Q: What does the try's gap plus its shift to 300 K, by r2SCAN's harmonic phonons, and in part a learned potential's expansion of a structure that it relaxed and DFT didn't give for calcite-type AlBO3 (No. 167)?
A: The band gap at 300 K using r2SCAN phonons is 6.02 eV.